Calculated properties

Within SevenNet-0 (machine-learned potential), a (100) slab of WTi3Mo2C6 (tungsten titanium molybdenum carbide) (C2/m, No. 12) (13.7 Å film) is found to have a surface energy of 2.7 J/m².

Within MACE-MPA-0 (machine-learned potential), a (010) slab of La2RuFeSi4 (lanthanum ruthenium iron silicide) (Amm2, No. 38) (8.4 Å film) is found to have a surface energy of 1.4 J/m².

Within r²SCAN, intermetallic Hf3NbAl2(11-20) surface (P-3m1, No. 164) (9.5 Å film) is found to have a surface energy of 2.0 J/m².

The (10-10) surface of Sc2S3 (R-3c) (7.4 Å film) was studied in HISS (remark: doubtful: it includes the strain energy of another functional's geometry), where its surface energy equals 0.6 J/m².

Within MS1, ordered Ta0.5Nb0.5W(110) surface (Fm-3m, No. 225) (11.3 Å film) (remark: doubtful: it includes the strain energy of another functional's geometry) is found to have a surface energy of 3.0 J/m².

Within HSE, intermetallic Nb2In5(100) surface (P4/mbm, No. 127) (15.0 Å film) (remark: doubtful: it includes the strain energy of another functional's geometry) is found to have a surface energy of 1.5 J/m².

Within HSE, the (100) surface of Ir3Ni7 (C2/m) (12.6 Å film) (remark: doubtful: it includes the strain energy of another functional's geometry) is found to have a surface energy of 2.7 J/m².

intermetallic BaCaIrGa(11-20) surface (R3m, No. 160) (8.6 Å film) was studied in GGA-PBEsol, where its surface energy equals 0.7 J/m².